Calculated properties

## bare monoclinic HfO2(001), Ta atom (in Cl4Ta; bonded to 4 Cl, and to 2 O of the surface) of reacted TaCl5 (split into Cl4Ta (on Hf and O) and Cl (on Hf)), coverage 0.95 per nm²
r2SCAN ΔSCF on r2SCAN+rVV10 geometries results
remark: its lab check passed, but had no case like this; the surface is metastable, as it has a lower form; its calibration, in a metal, may not carry over; other products may be lower; less sure for a transition metal in a compound
core-level Ta 4f7/2 binding energy (from the vacuum level of the adsorbate-free surface, calibrated to one measured line): 32.30 eV

## clean Ta(110) surface, surface Ta atom (bonded to H and 10 Ta, and to F of the adsorbate; level with the adsorbate-free surface's top heavy atom) beside reacted HF (split into F (on Ta) and H (on Ta)), coverage = 0.81/nm2
RPBE ΔSCF on r2SCAN+rVV10 geometries results
remark: its lab check passed, but had no case like this; other products may be lower
core-level Ta 4f7/2 binding energy (from the Fermi level, calibrated to one measured line): 22.19 eV
core-level Ta 4f7/2 binding-energy shift (relative to the substrate's own line): 0.62 eV

## uncovered, distorted (100) face of TaN in its cubic phase, surface Ta atom (bonded to 5 N, and to C of the adsorbate; 0.5 Å below the adsorbate-free surface's top heavy atom; one of 2 alike) beside intact adsorbed C2H4, coverage = 0.65/nm2
PBEsol ΔSCF on r2SCAN+rVV10 geometries results
remark: its lab check passed, but had no case like this; the thin slab distorts; the surface is metastable, as it has a lower form; the slab is probably too thin, so it may be 0.4 eV off; its calibration, in a metal, may not carry over
core-level Ta 4f7/2 binding energy (from the Fermi level, calibrated to one measured line): 23.45 eV